DFT results

GaAlBAs3 [P3m1, No. 156], +1.5% biaxial strain in the (0001) plane / DFT (r2SCAN) / ΔE vs. the undeformed cell: 4.964 meV/atom / avg. in-plane stress (+ = tension): 2.615 GPa
ZnHfN2 [I-42d, No. 122], +2.4% biaxial strain in the (001) plane, other dimensions held / DFT (r2SCAN) / ΔE vs. the undeformed cell: 14.51 meV/atom / avg. in-plane stress (+ = tension): 6.849 GPa
ZnS [P6_3mc, No. 186], +3% biaxial strain in the (0001) plane / DFT (r2SCAN) / ΔE vs. the undeformed cell: 16.92 meV/atom / avg. in-plane stress (+ = tension): 4.431 GPa
YSc2In2N5 [R-3m, No. 166], -1.5% biaxial strain in the (0001) plane / DFT (r2SCAN) / ΔE vs. the undeformed cell: 8.277 meV/atom / avg. in-plane stress (+ = tension): -6.881 GPa
trigonal BaSi2, -0.8% uniaxial strain along [11-20] / MACE-MPA-0 (machine-learned potential) / ΔE vs. the undeformed cell: 0.264 meV/atom / tension-positive uniaxial stress: -0.415 GPa
InGaPAs [R3m], -4.5% biaxial strain in the (0001) plane / CHGNet 0.3.0 (machine-learned potential) / ΔE vs. the undeformed cell: 16.25 meV/atom / avg. in-plane stress (+ = tension): -2.509 GPa
In4GaPAs4 [R3m], +4.5% biaxial strain in the (0001) plane, other dimensions held / PET-OMat-S (machine-learned potential) / ΔE vs. the undeformed cell: 39.37 meV/atom / avg. in-plane stress (+ = tension): 4.495 GPa
Sc2O2S [P-3m1, No. 164], -4.5% uniaxial strain along [0001] / N12 / ΔE vs. the undeformed cell: 17.15 meV/atom / tension-positive uniaxial stress: -8.994 GPa
GaAl2N2P [P3m1, No. 156], -2.25% uniaxial strain along [11-20], other dimensions held / SevenNet-l3i5 (machine-learned potential) / ΔE vs. the undeformed cell: 3.708 meV/atom / tension-positive uniaxial stress: -3.987 GPa
HfSn2PtS8 [C2/m, No. 12], +1.5% biaxial strain in the (100) plane / DFT (PBEsol) / ΔE vs. the undeformed cell: 1.962 meV/atom / avg. in-plane stress (+ = tension): 0.917 GPa
zinc-blende BeTe, -0.75% uniaxial strain along [110] / PBEsol+D3(BJ)+SOC / ΔE vs. the undeformed cell: 0.424 meV/atom / tension-positive uniaxial stress: -0.832 GPa
ScAuO2 [R-3m, No. 166], +2% biaxial strain in the (0001) plane / SCAN+rVV10 / ΔE vs. the undeformed cell: 6.170 meV/atom / avg. in-plane stress (+ = tension): 4.100 GPa
CuGaSeTe [I2_12_12_1, No. 24], +2.4% biaxial strain in the (100) plane / PET-OMat-S+D3(BJ) (machine-learned potential) / ΔE vs. the undeformed cell: 5.297 meV/atom / avg. in-plane stress (+ = tension): 1.460 GPa
GePb2Si2C4Sn [P1], +0.5% uniaxial strain along [001] / PET-MAD-S 1.6 (machine-learned potential) / ΔE vs. the undeformed cell: 0.248 meV/atom / tension-positive uniaxial stress: 0.969 GPa
GaAlP2 [I-42d], -1.5% biaxial strain in the (001) plane / DFT (PBEsol) / ΔE vs. the undeformed cell: 4.097 meV/atom / avg. in-plane stress (+ = tension): -2.103 GPa
Zn5S3Te2 [C2], +3% uniaxial strain along [010] / Stillinger-Weber (force field) / ΔE vs. the undeformed cell: 4.636 meV/atom / tension-positive uniaxial stress: 2.146 GPa
orthorhombic ZnSiN2, +5.4% shear strain between [001] and [100] / PET-OMAD-S (machine-learned potential) / ΔE vs. the undeformed cell: 8.257 meV/atom / shear stress: 4.804 GPa
HgCN2 [P2_1/c, No. 14], +2.4% uniaxial strain along [001] / rVV10 / ΔE vs. the undeformed cell: 0.627 meV/atom / tension-positive uniaxial stress: 0.531 GPa
cubic double perovskite Sr2AlNbO6, +4.5% uniaxial strain along [111] / DFT (r2SCAN) / ΔE vs. the undeformed cell: 21.81 meV/atom / tension-positive uniaxial stress: 12.95 GPa
TiO2(B), +0.75% shear strain between [001] and [010] / DFT (r2SCAN) / ΔE vs. the undeformed cell: 0.133 meV/atom / shear stress: 0.477 GPa
Pb3O4 [Pbam, No. 55], +1.5% uniaxial strain along [010] / DFT (r2SCAN) / ΔE vs. the undeformed cell: 1.051 meV/atom / tension-positive uniaxial stress: 1.291 GPa
NaBO2 [Cmc2_1, No. 36], +3% uniaxial strain along [010] / DFT (LDA) (remark: doubtful: it relaxed to a cell whose proportions differ from the given one's by over 8%) / ΔE vs. the undeformed cell: 2.580 meV/atom / tension-positive uniaxial stress: 2.701 GPa
SnCd4Se5 [I-4, No. 82], +3% biaxial strain in the (001) plane / DFT (r2SCAN) / ΔE vs. the undeformed cell: 4.942 meV/atom / avg. in-plane stress (+ = tension): 0.840 GPa
InGaZnO4 [R3m, No. 160], -4.5% uniaxial strain along [11-20], other dimensions held / optB88-vdW / ΔE vs. the undeformed cell: 19.31 meV/atom / tension-positive uniaxial stress: -11.64 GPa